Computed values

Calculations on the recoil ejection of AlCl from the surface of Cl/Al(111) at a coverage of 10.9 atoms/nm² (kick along the outward normal to the group fragment of 1 Al and 1 Cl as a whole with ligands that it shared with its neighbours, which has 7 Al-Al and 1 Cl-Al bonds to the surface and whose Al lies 5.66 Å below the highest atom, 0.83 nm² cell at 0 K, one trajectory after a recoil of 3.125 eV) with r2SCAN molecular dynamics yield a greatest force pulling the fragment of 1 Al and 1 Cl back of 1.29 eV/Å, a rise of the fragment of 1 Al and 1 Cl at the greatest force of 0.51 Å, an angle of its flight from the normal (as the fragment of 1 Al and 1 Cl comes clear) of 6 degrees, a kinetic energy of its lateral motion (as the fragment of 1 Al and 1 Cl comes clear) of 0.00 eV, a kinetic energy of its rotation and vibration (as the fragment of 1 Al and 1 Cl comes clear) of 0.04 eV and a kinetic energy of the slab (as the fragment of 1 Al and 1 Cl comes clear) of 0.47 eV.